Formula	Space group	System	Theory	Surface energy σ [J/m²]
HfZr2MoC4	#12	(010) surface, t_film = 4.8 Å	GGA-PBEsol	3.34
Ba2Sr2P2O	#139	(100) surface, t_film = 4.8 Å	GGA-PBEsol	0.57